Simulation summary

Compound, Case, Theory, Remark, "log10 of the uptake rate ratio, surface-oxidized W versus SiO2, 150 °C", "log10 of the uptake rate ratio, surface-oxidized W versus SiO2, 350 °C"
"OH-terminated amorphous WO3 (4.1 groups/nm², a model for natively oxidized W) compared to OH-terminated amorphous SiO2 (4.1 groups/nm²)", "initial uptake of (ethylcyclopentadienyl)(pyrrolyl)ruthenium with no inhibitor, precursor at 10 Pa", transition-state theory on optB88-vdW//r2SCAN+rVV10 (no better than guessing on published processes), "r2SCAN+rVV10 missed its lab check on sticking probabilities; first steps on ideal surfaces, not a film's selectivity; one patch of a glass that a learned potential made; the slab has a lower form; this approach missed its lab check on selectivity; uptake on SiO2 is rough", 0.0, 2.1